| Crystal | Case | Method | Remark | Result |
|---|---|---|---|---|
| gaseous Ga2(C2H4S2)2(Me)2 (C2H4S2 has SMILES [S-]CC[S-]) | from the crystal with space group P-1, 1 formula unit per primitive cell | rev-vdW-DF2 | a free molecule has an imaginary mode | dipole moment 0.00 D; lowest harmonic wavenumber 13 cm-1; mean Ga-S bond length 2.350 Å; mean Ga-C bond length 1.964 Å |
| gaseous MoHCpI(CO)(NO) | - | ωB97X-D3(BJ) | - | dipole moment 5.23 D |
| gaseous PO2(OH) | name: hydroxodioxophosphorus | ωB97M-V without VV10//ωB97X-D3(BJ) | - | dipole moment 3.25 D |
| gaseous Ga(iPr-amd) | iPr-amd: N,N'-diisopropylacetamidinato | PBE0-D3(BJ) | - | dipole moment 2.88 D; HOMO energy -5.57 eV; computed HOMO-LUMO gap 4.60 eV; zero-point energy 638.1 kJ/mol; standard entropy at 298 K 512 J/(mol K); harmonic wavenumber of the strongest infrared band 1568 cm-1 |